Computed values

Within DFT-HSE06, tetragonal Ca2AgF6 in #136 is found to have a calculated band gap of 2.68 eV.
Within DFT-HSE06, tetragonal Ba5Dy8Zn4O21 in #87 (remark: 4f levels left out) is found to have a calculated band gap of 4.86 eV.
Within DFT-HSE06, tetragonal CsRb2SiF7 in #127 is found to have a calculated band gap of 7.80 eV.
Within DFT-r2SCAN, tetragonal V2IrPd in #123 is found to have a calculated band gap of 0.00 eV.
Within r2SCAN+U, kieserite-type MnSeO4·H2O is found to have a calculated band gap of 2.72 eV.
Within DFT-HSE06, In2BrCl in Amm2 is found to have a calculated band gap of 1.28 eV.
Ba2ScTcO6 in C2/m was studied in DFT-HSE06, where its calculated band gap equals 0.00 eV.
hexagonal CeAuSb in #194 was studied in DFT-HSE06, where its calculated band gap equals 0.00 eV.
monoclinic Li3Dy2HoSe6 in #12 was studied in DFT-HSE06 (remark: 4f levels left out), where its calculated band gap equals 2.36 eV.
Within GW (G₀W₀@r2SCAN), trigonal Ag2GaAlO4 in #164 is found to have a calculated band gap of 2.49 eV.
Within DFT-r2SCAN, HfTi2NiRh2Al3 in Amm2 is found to have a calculated band gap of 0.00 eV.
Within DFT-r2SCAN, monoclinic Li5PaO5 in #12 is found to have a calculated band gap of 3.54 eV.
monoclinic Cu3PdO6 in #10 was studied in DFT-r2SCAN, where its calculated band gap equals 0.00 eV.
monoclinic K3UO4 in #13 was studied in DFT-HSE06, where its calculated band gap equals 3.71 eV.
Within DFT-HSE06, tetragonal Ac2Mn2As2O3 in #139 is found to have a calculated band gap of 0.00 eV.
Within DFT-HSE06, Co2SiO4 in Pnma is found to have a calculated band gap of 4.14 eV.